Calculated properties

According to r²SCAN, Cu3Au-type Pt$_{3}$Sn has a net moment of 0.0 μB/atom.